NH2 on GaN(10-10) with every surface Ga bonded to one F and every surface N bonded to one H, undissociated, 1.01 molecules/nm²; RPBE-D3//r2SCAN+rVV10 (remark: not checked against measurements); binding energy to the surface (negative if bound) -0.53 eV